DFT results

| compound | symmetry | method | remark | specific surface energy [J/m²] |
|---|---|---|---|---|
| spinel mercury thiochromite(110) surface | - | r2SCAN meta-GGA | may be polar | 0.87 |
| CuMnZr4(312) surface | I422 | r2SCAN meta-GGA | - | 1.74 |